Computed values

When PdBr2 (P21/c) is measured, the formation enthalpy is -25 kcal/mol. With LDA, we obtain for PdBr2 (space group R-3m, rhombohedral) a formation energy of -0.46 eV per atom.

Calculations on Hg2PbGeO6 (space group R-3, rhombohedral) (1/1 SL) with MACE-MPA-0 (machine-learned potential) yield a bulk modulus of 142 GPa.